Simulation summary

p(2×1)-O/Mo(110) (0.5 ML, threefold hollow), surface O atom (bonded to 3 Mo, and to Si of the adsorbate; 0.3 Å above the adsorbate-free surface's top heavy atom) beside reacted SiMe3(OEt) (split into C3H9Si (on O) and C2H5O (on Mo)), coverage 0.89 × 10¹⁴ cm⁻² by r2SCAN+rVV10 (remark: other products may be lower) -> shortest bond length O-Mo 2.14 Å, longest bond length O-Mo 2.25 Å, bond length O-Si (to the adsorbate) 1.71 Å